DFT results

Compound & Space group & Case & Theory & Result \\
\hline
RhBiSe & P213 & at 10 GPa & r²SCAN+rVV10 & theoretical bandgap 0.53 eV \\
HgCd2SSe2 & P3m1 & - & PBEsol+D3 & bulk modulus K 59 GPa \\